α-bismuth, Be_Bi, 1/32 substitution by r2SCAN+SOC (remark: doubtful: it includes the strain energy of another functional's geometry) => substitution energy 1.83 eV